DFT results

According to PBE, trigonal ordered W$_{0.5}$Mo$_{0.5}$N (P$\bar{3}$m1, no. 164) (remark: without LO-TO splitting) has a highest Γ-point phonon frequency of 600 cm⁻¹.

At the EAM (force field) level, cubic Ni$_{3}$Au (Pm$\bar{3}$m, no. 221) (remark: without LO-TO splitting) shows a highest Γ-point phonon frequency of 249 cm⁻¹.

At the PBE+D3(BJ) level, rhombohedral PbSnP$_{2}$ (R3m, no. 160) (remark: without LO-TO splitting) shows a highest Γ-point phonon frequency of 368 cm⁻¹.

At the PET-OMAD-S (machine-learned potential) level, trigonal Zn$_{3}$SeTe$_{2}$ (P3m1, no. 156) (remark: without LO-TO splitting) shows a highest Γ-point phonon frequency of 215 cm⁻¹.

According to PBE, tetragonal IrCuAl$_{2}$ (P4/mmm, no. 123) (remark: without LO-TO splitting) has a highest Γ-point phonon frequency of 379 cm⁻¹.

According to PBE, NiSi2 (Fm-3m) (+3% biaxial strain in the (001) plane) (remark: without LO-TO splitting) has a highest Γ-point phonon frequency of 356 cm⁻¹.

At the PBEsol level, monoclinic Sb$_{3}$AlPAs$_{3}$ (Pm, no. 6) (remark: without LO-TO splitting) shows a highest Γ-point phonon frequency of 281 cm⁻¹.

At the EAM (force field) level, rhombohedral PtNiCu$_{2}$ (R3m, no. 160) (remark: without LO-TO splitting) shows a highest Γ-point phonon frequency of 277 cm⁻¹.

According to PBE, rocksalt hafnium carbide (Fm$\bar{3}$m, no. 225) ((001) in-plane biaxial strain of +0.5%) (remark: without LO-TO splitting) has a highest Γ-point phonon frequency of 432 cm⁻¹.

According to PBE, trigonal TaNbC (P$\bar{3}$m1, no. 164) ((11$\bar{2}$0) in-plane biaxial strain of +0.75%) (remark: without LO-TO splitting) has a highest Γ-point phonon frequency of 629 cm⁻¹.

According to PET-OMAD-S (machine-learned potential), a 2D sheet of GeBi$_{2}$Te$_{4}$ (in-plane ε$_{xx}$ = ε$_{yy}$ = +1%) (remark: without LO-TO splitting) has a highest Γ-point phonon frequency of 169 cm⁻¹.

According to MEAM (force field), rocksalt titanium nitride ((001) in-plane biaxial strain of +0.75%) (remark: without LO-TO splitting) has a highest Γ-point phonon frequency of 492 cm⁻¹.